Computed values

Q: What does CCSD(T)//ωB97X-D3(BJ) give for gaseous IrOCl2 (name: dichlorooxoiridium) (remark: not checked against measurements; includes a large, rough spin-orbit shift; spin-contaminated)?
A: The vertical first electron affinity is 2.51 eV.

Q: What does ωB97M-V//ωB97X-D3(BJ) give for the gas-phase dipolar dissociation e⁻ + Mo(CO)5(PF3) → Mo(CO)4(PF3)⁻ + CO⁺ + e⁻ (remark: not checked against measurements)?
A: The 0 K thermochemical threshold energy is 13.81 eV.

Q: What does RPBE on rescaled r2SCAN geometries give for the bound F–vacancy pair, with the vacancy on the W site, in cubic NW [Pm-3m, No. 221] (remark: not checked against measurements; the lowest interstitial has a host atom off its site, which may take a high barrier to reach; in the undisturbed crystal it would dissolve less, bind to vacancies much more strongly and perhaps move faster)?
A: The base-10 logarithm of the number of vacancies per host atom needed to bind half of the fluorine atoms at 100 °C is -45.9, the base-10 logarithm of the number of vacancies per host atom needed to bind half of the fluorine atoms at 400 °C is -25.7 and the base-10 logarithm of the number of vacancies per host atom needed to bind half of the fluorine atoms at 800 °C is -16.4.

Task: estimate the transition-state theory on rev-vdW-DF2//r2SCAN+rVV10 result for the reaction HfCl4 → HfCl3* + Cl* at a full inhibitor layer of acetylacetone (enol) (bound by Hacac → C5H7O2* + ½ H2; 2.7 per nm²), less one molecule per cell, on clean (110) facet of W (1.48 nm² cell, gas at 10 Pa) (remark: not checked against measurements; with estimated vibrations).
Answer: kB T² d ln k/dT for the reaction from the adsorbed state at 250 °C 0.15 eV, log10 of the surface reaction rate constant relative to the adsorbed state, k in s⁻¹, T = 250 °C 11.7, log10 of the reverse rate constant in s⁻¹ at 250 °C 12.0 and log10 of the forward rate per site in s⁻¹ at 250 °C, ignoring the reverse reaction 4.1